r²SCAN gives an extra Sn atom in amorphous Mo2C (relaxed from the largest voids, mean over sites) (remark: not checked against measurements; a learned potential made the glass) an E_sol vs. bulk Sn of 2.20 eV.
PBEsol on rescaled r2SCAN geometries predicts that the V_Al–B complex in ScAl (Pm3̄m, no. 221) (8 Sc and 6 Al around B, counting Al vacancy formation relative to pure Al, B supplied by B₂H₆ with loss of H₂) (remark: not checked against measurements) has a solution energy without ZPE correction of 1.73 eV and an energy of solution corrected for zero-point vibrations using r2SCAN frequencies of 1.34 eV.